DFT results

rev-vdW-DF2 predicts that NH3 adsorbed on Ir(111) with a precoverage of 5.8 NH nm⁻² (supercell area of 1.03 nm²) (remark: this method missed its lab check on clean surfaces) has a ΔE_ads (negative for stable adsorption) of -0.66 eV and a weakening of adsorption relative to the clean surface (positive if weaker) of 0.65 eV.
RPBE-D3//r2SCAN+rVV10 gives TiCl4 on Ge(100)-(2×1) with each dimer atom capped by a single H (molecular adsorbate, areal density 0.78 nm⁻²) (remark: not checked against measurements) a binding energy to the surface (negative if bound) of -0.48 eV.
optB88-vdW//rev-vdW-DF2 gives Pt(111) with adsorbed CH2NH (remark: the same calculation in rev-vdW-DF2 missed its lab check) a ΔE_ads (negative for stable adsorption) of -1.46 eV and a formation energy relative to CH4(g), NH3(g) and H2(g) of 0.89 eV.
rev-vdW-DF2//r2SCAN+rVV10 predicts that H2S on the fluorinated (001) surface of monoclinic HfO2 carrying 7.6 bridging F atoms per nm² (molecular adsorbate, areal density 0.95 nm⁻²) (remark: not checked against measurements; one of several forms of this termination; the surface is metastable, as it has a lower form) has a binding energy to the surface (negative if bound) of -0.82 eV.
vdW-DF2 predicts that SiHMe3 adsorbed on bare NiAl(110) (molecular adsorbate, areal density 1.08 nm⁻²) (remark: the same calculation in r2SCAN+rVV10 missed its lab check) has a binding energy to the surface (negative if bound) of -0.28 eV.
rev-vdW-DF2//r2SCAN+rVV10 gives SiCl4 on an amorphous Si2N2O substrate functionalized with NH2 (1.7/nm²), OH (3.4/nm²) and NH (3.4/nm²) (molecular adsorbate, areal density 0.85 nm⁻²) (remark: not checked against measurements; one small patch, and a learned potential made the glass; the surface is metastable, as it has a lower form) a binding energy to the surface (negative if bound) of -0.38 eV.
RPBE//rev-vdW-DF2 predicts that NO adsorbed on Ru(0001) precovered with 1.3 PhEt per nm² (1.59 nm² cell, PhEt: ethylbenzene) (remark: the same calculation in rev-vdW-DF2 missed its lab check on clean surfaces) has a ΔE_ads (negative for stable adsorption) of -2.04 eV.
RPBE//rev-vdW-DF2 predicts that Ni(EtCp)2 adsorbed on Ni-terminated δ-Ni2Si(100) (axes b < a < c) (remark: the same calculation in rev-vdW-DF2 missed its lab check) has a ΔE_ads (negative for stable adsorption) of -0.35 eV and a formation energy w.r.t. Ni(s) + CH4(g) + H2(g) of 16.66 eV.
rev-vdW-DF2 gives I2 adsorbed on Si-terminated t-WSi2(112) (remark: this method missed its lab check; some starts fell apart, so it may be short-lived) a ΔE_ads (negative for stable adsorption) of -1.25 eV and a formation energy w.r.t. HI(g) + H2(g) of -1.23 eV.
RPA+rSE@PBEsol//r2SCAN+rVV10 predicts that TiCl4 adsorbed at the bare (10-10) facet of GaN (molecular adsorbate, areal density 1.01 nm⁻²) (remark: not checked against measurements; partly dissociated, with a bond stretched by over 18%) has a binding energy to the surface (negative if bound) of -3.70 eV.
HSE06-D3//r2SCAN+rVV10 predicts that AlMe3 adsorbed on amorphous Ta2O5 with 4.7 OH per nm² (molecular adsorbate, areal density 0.79 nm⁻²) (remark: not checked against measurements; one small patch, and a learned potential made the glass; counts from the monomer, though the vapour can be largely dimers; the surface is metastable, as it has a lower form) has a binding energy to the surface (negative if bound) of -1.89 eV.
rev-vdW-DF2//r2SCAN+rVV10 gives a single fluorine atom adsorbed on the clean α-MoO3(010) surface (surface concentration 0.77E14 cm-2) (remark: not checked against measurements) a binding energy to the surface (negative if bound) of -0.99 eV and an adsorption energy referenced to half a gas-phase F2 molecule of 0.19 eV.